DFT results

PBEsol predicts that a neutral Al-on-In antisite in In2GaAl2N5 [I-4m2] (50-atom cell, from the pure elements) has a formation enthalpy of -2.99 eV.